Calculated properties

Crystal	Space group	System	Theory	Remark	Surface energy [J/m²]
ordered Mg₀.₅Cd₀.₂₅Zn₀.₂₅S	R3̄m	(112̄0) surface plane, 7.4 Å film	PBEsol	-	0.71
rutile GeO₂	-	(100) surface plane, 8.9 Å film	PBE+D3(BJ)	doubtful: it includes the strain energy of another functional's geometry	1.18
titanium silicide TiSi	Cmmm	(010) surface plane, 8.4 Å film	PBE	-	1.16
ordered Cd₀.₅Hg₀.₅Se	P3m1	(112̄0) surface plane, 8.8 Å film	PBE	-	0.16
ordered Rb₃P₀.₅As₀.₅	P6̄m2	(112̄0) surface plane, 15.3 Å film	PET-OMAD-S (machine-learned potential)	-	0.20
cerium silicide CeSi	Pnma	(001) surface plane, 5.9 Å film	PBE	-	1.17
niobium iridium silicide NbIrSi	Pnma	(001) surface plane, 7.3 Å film	revPBE	doubtful: it includes the strain energy of another functional's geometry	2.73
Co-Ti compound CoTi	Pm3̄m	(110) surface plane, 16.6 Å film	PBEsol	-	1.98
yttrium aluminum oxide YAlO₃	R3̄c	(112̄0) surface plane, 10.6 Å film	SCAN	doubtful: it includes the strain energy of another functional's geometry	1.59
hafnium niobium nitride HfNbN₂	Pmmn	(001) surface plane, 5.3 Å film	PET-OMAD-S (machine-learned potential)	-	1.92
manganese cobalt germanide MnCoGe	P6₃/mmc	(112̄0) surface plane, 6.0 Å film	PBEsol	-	1.98
NiAs-type SnCu	-	(101̄0) surface plane, 14.3 Å film	PBEsol	-	0.97